GaAlO3 (R3c), (11-20) surface, 4.9 Å film / PBE+D3(BJ) / VBM depth below vacuum 6.72 eV
ZnSe, (11-20) film, about 8 Å thick / LDA / VBM depth below vacuum 6.21 eV